Calculated properties

Within rev-vdW-DF2, the band of the Si-O stretch of OH bonded to Hf and Si (mixed with the motion of the slab's own bonds; one mode per cell) at the reacting site before the step O-H* + (O)2HfCl2* → (O)3HfCl* + HCl (earlier: HfCl4 binds at O-H and loses Cl as HCl, then the grafted group loses Cl as HCl to another O-H) on SiO2 (amorphous, surface OH: 4.1 nm⁻²) (lateral cell size 1.5 nm²) (remark: one small patch, and a learned potential made the glass) is found to have a bond length averaged over the stretching bonds of 1.696 angstrom.

The band of the symmetric P-H stretch of PH2 bonded to Si (one mode per cell) at the reacting site after the step PH3(g) → PH2* + H* (at an adatom and the nearest rest atom (bare Si and bare Si)) on clean Si(111)-2×2 with adatoms (1.5 nm² cell) was studied in DFT (PBEsol) (remark: the product may have lower forms), where its bond length averaged over the stretching bonds equals 1.438 angstrom.